{"compound": "amorphous HfO2 with 6.7 F per nm²", "system": "reaction Hf* + 4 F* + Zn(C2H5)2(g) → Hf vacancy + HfF3(C2H5)(g) + ZnF(C2H5)(g) at a top Hf atom (originally bonded to 5 F and 1 O), 1.19 nm² cell", "method": "HSE06-D3(BJ)//r²SCAN+rVV10", "remark": "r2SCAN+rVV10 missed its lab check on which materials etch; one patch of a glass that a learned potential made; the surface is metastable, as it has a lower form", "overall reaction energy, normalised to the number of atoms removed [eV]": 5.00}
{"compound": "CoCl2 bulk phase", "space_group": "R-3m", "system": "etch reaction CoCl2(s) + 2 Hhfac(g) → Co(hfac)2(g) + 2 HCl(g)", "method": "r²SCAN+rVV10", "remark": "another spin state is close in energy", "overall reaction energy, normalised to the number of atoms removed [eV]": 1.45}
{"compound": "LaF3 bulk phase", "space_group": "P-3c1", "system": "etch reaction LaF3(s) + Hacac(g) → LaF2(acac)(g) + HF(g)", "method": "ωB97M-V//r²SCAN+rVV10", "remark": "only r2SCAN+rVV10 has a lab check's verdict", "overall reaction energy, normalised to the number of atoms removed [eV]": 4.19}
{"compound": "(100) surface of β-ZrF4", "system": "reaction Zr* + 4 F* + 3 SiI4(g) → Zr vacancy + ZrFI3(g) + 3 SiFI3(g) at a top Zr atom (originally bonded to 6 F), 1.54 nm² cell", "method": "ωB97M-V//r²SCAN+rVV10", "remark": "r2SCAN+rVV10 missed its lab check on which materials etch", "overall reaction energy, normalised to the number of atoms removed [eV]": 2.82}
{"compound": "(100) surface of LiF", "system": "reaction Li* + F* + 2 pyridine(g) → Li vacancy + LiF(py)2(g) (py = pyridine) at a top Li atom (originally bonded to 5 F), 1.18 nm² cell", "method": "HSE06-D3(BJ)//r²SCAN+rVV10", "remark": "not checked against measurements", "overall reaction energy, normalised to the number of atoms removed [eV]": 2.43}
{"compound": "fluorinated monoclinic ZrO2(-111), with 18.0 F per nm²", "system": "reaction Zr* + 4 F* + 2 PMe3(g) → Zr vacancy + ZrF4(PMe3)2(g) at a top Zr atom (originally bonded to already come out onto the surface, 6.4 Å from its site, and has 6 F), in a rebuilt form of the surface, 1.33 nm² cell", "method": "RPBE//r²SCAN+rVV10", "remark": "not checked against measurements; the surface has many rebuilt forms, and lower ones may exist; the surface is metastable, as it has a lower form", "overall reaction energy, normalised to the number of atoms removed [eV]": 0.25}
{"compound": "fluorinated wurtzite ZnO(10-10), with 11.9 F per nm²", "system": "reaction Zn* + 2 F* + PMe3(g) → Zn vacancy + ZnF2(PMe3)(g) at a top Zn atom (originally bonded to 4 F and 1 O), 1.34 nm² cell", "method": "RPBE//r²SCAN+rVV10", "remark": "not checked against measurements; the surface is metastable, as it has a lower form", "overall reaction energy, normalised to the number of atoms removed [eV]": 0.69}
{"compound": "α-AlF3(01-12) decorated with a single added AlF3 unit", "system": "reaction Al* + 3 F* + H(Me2amd)(g) → AlF2(Me2amd)(g) + HF(g) (Me2amd = N,N'-dimethylacetamidinate) at the added Al atom (originally bonded to 5 F), 1.92 nm² cell", "method": "HSE06-D3(BJ)//r²SCAN+rVV10", "remark": "r2SCAN+rVV10 missed its lab check on which materials etch", "overall reaction energy, normalised to the number of atoms removed [eV]": 2.71}
{"compound": "bare (0001) face of alpha-phase Al2O3", "system": "reaction Al* + 3 HCl(g) + 2 NH3(g) → Al vacancy holding 3 H + AlCl3(NH3)2(g) at a top Al atom (originally bonded to 3 O), 1.37 nm² cell", "method": "HSE06-D3(BJ)//r²SCAN+rVV10", "remark": "not checked against measurements", "overall reaction energy, normalised to the number of atoms removed [eV]": -3.85}
{"compound": "fluorinated beta-Ga2O3(010), 11.6 F/nm²", "system": "reaction Ga* + 3 F* + NMe3(g) → Ga vacancy + GaF3(NMe3)(g) at a top Ga atom (originally bonded to 3 F and 2 O), 1.37 nm² cell", "method": "RPBE//r²SCAN+rVV10", "remark": "not checked against measurements; the surface is metastable, as it has a lower form", "overall reaction energy, normalised to the number of atoms removed [eV]": 0.86}
{"compound": "GaF3(01-12) (5-fold-coordinated site)", "system": "reaction Ga* + 3 F* + 2 Ga(NMe2)3(g) → Ga vacancy + 3 GaF(NMe2)2(g) at a top Ga atom (originally bonded to 5 F), 2.01 nm² cell", "method": "ωB97M-V//r²SCAN+rVV10", "remark": "r2SCAN+rVV10 missed its lab check on which materials etch", "overall reaction energy, normalised to the number of atoms removed [eV]": 3.87}
{"compound": "ScF3 bulk phase", "space_group": "Pm-3m", "system": "etch reaction ScF3(s) + 2 HI(g) → ScFI2(g) + 2 HF(g)", "method": "RPBE//r²SCAN+rVV10", "remark": "only r2SCAN+rVV10 has a lab check's verdict", "overall reaction energy, normalised to the number of atoms removed [eV]": 2.95}
{"compound": "bulk HfF4", "space_group": "C2/c", "system": "etch reaction HfF4(s) + CH3CN(g) → HfF4(CH3CN)(g)", "method": "ωB97M-V//r²SCAN+rVV10", "remark": "only r2SCAN+rVV10 has a lab check's verdict", "overall reaction energy, normalised to the number of atoms removed [eV]": 1.94}
{"compound": "In2O3 bulk phase", "space_group": "Ia-3", "system": "etch reaction 1/2 In2O3(s) + 3 CH3SH(g) → In(SCH3)3(g) + 1.5 H2O(g)", "method": "HSE06-D3(BJ)//r²SCAN+rVV10", "remark": "only r2SCAN+rVV10 has a lab check's verdict", "overall reaction energy, normalised to the number of atoms removed [eV]": 0.48}
{"compound": "bulk YF3", "space_group": "Pnma", "system": "etch reaction YF3(s) + 2 Hhfac(g) → YF(hfac)2(g) + 2 HF(g)", "method": "r²SCAN+rVV10", "overall reaction energy, normalised to the number of atoms removed [eV]": 3.42}
{"compound": "amorphous HfOF2", "system": "reaction Hf* + 4 F* + SiCl4(g) → Hf vacancy + HfF3Cl(g) + SiFCl3(g) at a top Hf atom (originally bonded to 6 F), 1.39 nm² cell", "method": "HSE06-D3(BJ)//r²SCAN+rVV10", "remark": "r2SCAN+rVV10 missed its lab check on which materials etch; one site of one small amorphous model", "overall reaction energy, normalised to the number of atoms removed [eV]": 2.23}